| Crystal | Space group | Functional | Magnetization M [μB per atom] |
|---|---|---|---|
| BaLaNiO$_{6}$Ru | I$\bar{4}$, No. 82 | DFT-r2SCAN | 0.50 |